{"formula": "PtNi3Si4", "sg": "R3", "xc": "AM05", "remark": "doubtful: it includes the strain energy of another functional's geometry", "E_form [eV/atom]": -0.48}
{"formula": "BiSbTe3", "case": "2D form, biaxially strained in plane by +1.5%", "xc": "DFT (LDA)", "lowest zone-center optical phonon frequency (negative if imaginary) [1/cm]": 42.65}
{"formula": "AgGeF6", "sg": "P-1", "xc": "DFT (LDA)", "remark": "doubtful; without LO-TO splitting", "ω_max(Γ) [1/cm]": 590}
{"formula": "Li2IrIn", "sg": "F-43m", "xc": "DFT-PBEsol", "D(E) averaged from about 0.2 eV below to about 0.2 eV above EF [states/eV per atom]": 0.314, "average electron speed at the Fermi level [10⁵ m/s]": 7.960}